{"formula": "hydrogenated amorphous silicon carbon nitride (SiCN:H) with 39 at.% H (model composition Si₃₆N₂₂C₂₈H₅₄)", "case": "one H2O molecule, site of lowest insertion energy in one supercell, nearest atom of the unperturbed glass 2.33 Å from its center, tightest contact H–N 1.98 Å, thermal motion neglected", "xc": "r2SCAN+rVV10", "remark": "the glass is a bond-switching model; for the intact gas, which may also react with the glass", "net AIM charge on the molecule [e]": -0.02, "maximum intramolecular bond distance [Å]": 0.980, "maximum host-atom displacement [Å]": 0.12, "glass strain energy [eV]": 0.03}
{"formula": "Si₂₈B₂₄N₅₄C₈H₁₀ model of amorphous SiBCN with 8 at.% hydrogen", "case": "one triplet O2 molecule, site of lowest insertion energy in one supercell, nearest atom of the unperturbed glass 2.82 Å from its center, tightest contact O–H 2.57 Å, thermal motion neglected", "xc": "r2SCAN+rVV10", "remark": "the glass is a bond-switching model; the search can miss sites where the gas takes an electron or reacts", "net AIM charge on the molecule [e]": -0.03, "spin population on the molecule normalised to that of the free molecule": 0.99, "intramolecular bond distance [Å]": 1.226, "maximum host-atom displacement [Å]": 0.02, "glass strain energy [eV]": 0.00}
{"formula": "amorphous SiO₂ containing one OH for every six silicon atoms (simulated as Si₃₆O₇₅H₆)", "case": "one HCl molecule, site of lowest insertion energy in one supercell, nearest atom of the unperturbed glass 2.79 Å from its center, tightest contact H–O 1.69 Å, thermal motion neglected", "xc": "r2SCAN+rVV10", "remark": "the glass is a bond-switching model", "net AIM charge on the molecule [e]": -0.02, "intramolecular bond distance [Å]": 1.318, "maximum host-atom displacement [Å]": 0.66, "glass strain energy [eV]": 0.08}
{"formula": "hybrid organosilica glass (SiCOH) with CH₂ substituted for one in four bridging oxygens (simulation cell Si₃₂C₁₆O₄₈H₃₂)", "case": "one CH4 molecule, transition state at the bottleneck of one cell, ring of 10 Si, 3 C and 7 O atoms, centered 1.65 Å from the nearest atom of the unperturbed glass, shortest contact H–H 1.86 Å", "xc": "r2SCAN+rVV10", "remark": "the glass is a bond-switching model", "net AIM charge on the molecule [e]": -0.01, "maximum intramolecular bond distance [Å]": 1.093, "maximum host-atom displacement [Å]": 0.93, "glass strain energy [eV]": 0.72}